First-principles data

β-Ga2O3 (C2/m) with Bi on 4.17% of the Ga sites (1.6×10²¹ cm⁻³), periodic array of neutral dopants, site beside 6 O, at the undoped r2SCAN lattice, site symmetry m; r2SCAN (remark: not checked against measurements); εa, dopant-induced strain along a with the cell relaxed: 0.849 %; strain along the b lattice vector with the cell unconstrained: 1.197 %; linear strain along the a×b direction for a fully relaxed cell: 0.602 %; dopant-induced linear strain normalized to dopant density: 5.57 Å^3; calculated strain-only band gap change ΔEg on doping: -0.210 eV
MgZnO2 (Pmc21) with Sb on 3.12% of the Zn sites (6.6×10²⁰ cm⁻³), ordered alloy, periodic array of neutral dopants, at the undoped r2SCAN lattice, site symmetry m; r2SCAN (remark: not checked against measurements; another form is close in energy, and other methods may prefer it); εa, dopant-induced strain along a with the cell relaxed: 0.292 %; strain along the b lattice vector with the cell unconstrained: 0.452 %; lattice strain Δc/c₀ at zero stress: 0.322 %; dopant-induced linear strain normalized to dopant density: 5.37 Å^3; calculated strain-only band gap change ΔEg on doping: -0.035 eV